Simulation summary

1. KAu5 (space group P6/mmm): r2SCAN phonon energy below which half of the resistivity at 77 K lies 6.7 meV
2. La4PdO7 (space group C2/m), electrons: HSE06 + SOC highest power factor over relaxation time (300 K) 14 ×10¹⁰ W/(m K² s), highest power factor over relaxation time (600 K) 32 ×10¹⁰ W/(m K² s), highest power factor over relaxation time (900 K) 46 ×10¹⁰ W/(m K² s)
3. alpha-UO4H2: r2SCAN+rVV10 rms displacement at 298 K (H, a) 0.156 Å, rms displacement at 298 K (H, b) 0.118 Å, rms displacement at 298 K (H, c) 0.169 Å
4. Mn2ZnGeO6 (space group R3): r2SCAN+U and HSE06 electronic permittivity 5.74, ionic permittivity 9.82, refractive index 2.39, birefringence 0.129, reflectance below the gap 0.169, electronic polarisability 14.8 Å³ per formula unit
5. Ti2ThO6 (space group C2/c), electrons: r2SCAN + SOC (remark: The electrons are so heavy that they may hop rather than move in bands, which the calculation assumes) Seebeck coefficient at 300 K (doping 1e+18 per cm³) -744 μV/K, Seebeck coefficient at 300 K (doping 1e+19 per cm³) -546 μV/K, Seebeck coefficient at 300 K (doping 1e+20 per cm³) -349 μV/K, Seebeck coefficient at 300 K (doping 1e+21 per cm³) -163 μV/K
6. Bi2OS2 (space group Cmc21): r2SCAN (remark: signs depend on the cell's orientation) electrons' part of the Pockels coefficient (r33) -3.11 pm/V, electrons' part of the Pockels coefficient (r42) 0.89 pm/V, electrons' part of the Pockels coefficient (r23) 0.77 pm/V, electrons' part of the Pockels coefficient (r51) 0.45 pm/V, electrons' part of the Pockels coefficient (r13) 0.34 pm/V
7. Ag2CaGe2 (space group I4/mmm): r2SCAN (remark: without LO-TO splitting) highest zone-center phonon 260 cm-1
8. PbPdO2 (space group Imma), electrons: HSE06 + SOC highest power factor over relaxation time (300 K) 11 ×10¹⁰ W/(m K² s), highest power factor over relaxation time (600 K) 31 ×10¹⁰ W/(m K² s), highest power factor over relaxation time (900 K) 53 ×10¹⁰ W/(m K² s)
9. La13Gd3O24 (space group C2): r2SCAN volume 17.9 Å³/atom
10. ZnCa2PN (space group P21/m): r2SCAN energy above hull 16 meV/atom, cohesive energy 3.82 eV/atom, density 3.38 g/cm³
11. Sr4LiSi4N8F (space group P4nc): r2SCAN electronic permittivity 4.21, ionic permittivity 7.78, refractive index 2.05, birefringence 0.012, reflectance below the gap 0.119, electronic polarisability 29.5 Å³ per formula unit
12. AsPO5 (space group P212121): r2SCAN rms displacement at 298 K (As, a) 0.050 Å, rms displacement at 298 K (As, b) 0.057 Å, rms displacement at 298 K (As, c) 0.055 Å, rms displacement at 298 K (P, a) 0.054 Å, rms displacement at 298 K (P, b) 0.060 Å, rms displacement at 298 K (P, c) 0.059 Å